Computed values

Task: estimate the r²SCAN+rVV10 on rev-vdW-DF2 geometries result for an ordered monolayer of the sulfonic acid C12H26O3S (R-SO3H → RSO3* + ½ H2, R = dodecyl) on Co(0001) (clean surface) (4.76 molecules per nm², 1 per cell) (remark: not checked against measurements; uncertain by about 0.2 μB).
Answer: adsorption-induced change in the spin magnetic moment of the ferromagnetic slab 0.3 μB per molecule